First-principles data

| crystal | symmetry | theory | remark | enthalpy of mixing ΔH_mix with respect to pure Im-3m vanadium and Im-3m hafnium [meV per atom] |
|---|---|---|---|---|
| Hf₃V | Fm-3m, No. 225 | MS2 | doubtful: it includes the strain energy of another functional's geometry | 21.72 |
| HfV₃ | Fm-3m, No. 225 | PBEsol | doubtful: the cell and its end members may not have kept one structure | 141.9 |
| HfV | Pm-3m, No. 221 | HSE06 | doubtful: it includes the strain energy of another functional's geometry | -434.2 |